According to DFT (r2SCAN), Si_Al (next to 6 Al, 2 Ir and 5 Pd) in IrPd3Al4 (space group R3, #146) (substitution level 1/16) has a unit-cell edge length a of 6.895 angstrom, a c of 8.292 angstrom, an average nearest-neighbor distance at the 13-coordinate dopant site of 2.770 angstrom and a relative change in volume per atom of -0.445 %.
According to HSEsol, the (001) face of MoInO4 (space group P2_1/c, #14) (3.6 Å thin film) has a VBM depth below vacuum of 6.18 eV.
At the BEEF-vdW level, the (110) face of Sr3Mg2Al4 (space group C2/m, #12) (8.8 Å thin film) shows an average DOS within approximately ±0.2 eV of the Fermi level of 0.587 states/eV per atom.
At the DFT (LDA) level, the (11-20) surface of ScCu4P2 (space group R-3m) (9.8 Å film) (remark: doubtful: it includes the strain energy of another functional's geometry) shows a surface energy γ of 1.46 J m-2.
According to DFT (r2SCAN), the (101) surface of Sc3CuAl2 (space group P4/mmm) (15.3 Å film) has a mean NN distance of 2.783 angstrom, a slab thickness between the outermost nuclei of 14.25 angstrom and a separation of the closest pair of atoms of 2.600 angstrom.
According to SCAN+rVV10, Sr2TeSeV4O16 (space group C2/m) has a conduction-band effective mass of 1.15 m_0.
At the SCAN+rVV10 level, Ge8SnSe7 (space group P1) (close pair) (remark: doubtful: it includes the strain energy of another functional's geometry) shows a defect pairing energy (negative when pairing is favourable) of -0.571 eV.
According to DFT-PBEsol, the (11-20) face of ordered Cd0.5Zn0.5Se (space group R3m, #160) (6.2 Å thin film) has a VBM depth below vacuum of 5.66 eV.